compound; symmetry; system; method; result
VTa₄N₅; P6̄m2; -; DFT-r2SCAN; "lattice constant a 2.907 Å; lattice constant c 14.17 Å"
AlYMgGe₂; P3m1; arsenic substituting for germanium (next to 1 Al, 3 Mg and 3 Y), 1 in 12; DFT-r2SCAN; "lattice constant a 4.259 Å; lattice constant c 6.905 Å; mean distance from the doped site to its 7 nearest neighbours 2.795 Å; change in volume per atom -0.278 %"
wurtzite-derived Mg₂PN₃; -; selenium substituting for nitrogen (next to 2 P), 1 in 18; DFT-HSE06; "lattice constant a 9.628 Å; lattice constant b 5.670 Å; lattice constant c 5.054 Å; mean distance from the doped site to its 2 nearest neighbours 2.219 Å; change in volume per atom 6.894 %"
MgLa2Ir3Ge4; C222; Ga substituting for Ge (site 1 of 3), 1 in 12; DFT-r2SCAN; "lattice constant a 6.098 Å; lattice constant b 6.104 Å; lattice constant c 10.45 Å; mean distance from the doped site to its 4 nearest neighbours 2.522 Å; change in volume per atom -0.055 %"
Cu2I3; Cc; Zn substituting for Cu (site 2 of 2), 1 in 12; DFT-r2SCAN; "lattice constant a 7.284 Å; lattice constant b 12.66 Å; lattice constant c 7.219 Å; mean distance from the doped site to its 4 nearest neighbours 2.628 Å; change in volume per atom 1.233 %"
PdRhYCa; F4̄3m; lithium substituting for palladium, 1 in 8; DFT-r2SCAN; "lattice constant a 6.909 Å; mean distance from the doped site to its 8 nearest neighbours 3.048 Å; change in volume per atom 0.739 %"
NbKO₃; Pm; rhodium substituting for niobium, 1 in 6; DFT-r2SCAN; "lattice constant a 3.967 Å; lattice constant b 3.967 Å; lattice constant c 4.055 Å; mean distance from the doped site to its 6 nearest neighbours 1.972 Å; change in volume per atom -1.926 %"
tetragonal spinel V₂ZnO₄; -; magnesium substituting for vanadium, 1 in 8; DFT-PBEsol; "lattice constant a 5.844 Å; lattice constant c 8.350 Å; mean distance from the doped site to its 6 nearest neighbours 2.058 Å; change in volume per atom -0.202 %"
VZr₂NaF₁₁; C2/m; chlorine substituting for fluorine (site 4 of 5), 1 in 22; DFT-r2SCAN; "lattice constant a 9.337 Å; lattice constant b 6.756 Å; lattice constant c 7.783 Å; mean distance from the doped site to its nearest neighbour 2.394 Å; change in volume per atom 1.968 %"
Mo₅Ta₂C₃N₄; P6̄m2; phosphorus substituting for carbon (next to 3 Mo and 3 Ta), 16.7% P; DFT-r2SCAN; "lattice constant a 2.932 Å; lattice constant c 20.23 Å; mean distance from the doped site to its 6 nearest neighbours 2.485 Å; change in volume per atom 2.638 %"
SnSi4C2Ge3; Cm; Al substituting for Si (next to 2 C), 1 in 12; DFT-r2SCAN; "lattice constant a 6.385 Å; lattice constant b 18.52 Å; lattice constant c 3.541 Å; mean distance from the doped site to its 2 nearest neighbours 2.129 Å; change in volume per atom 0.668 %"
As3Se4; -; Sb substituting for As (site 1 of 2) in a sheet, 1 in 12; DFT-r2SCAN; "lattice constant a 3.928 Å; height between the outermost atoms 9.447 Å; mean distance from the doped site to its 6 nearest neighbours 2.839 Å; change in area per atom 1.181 %"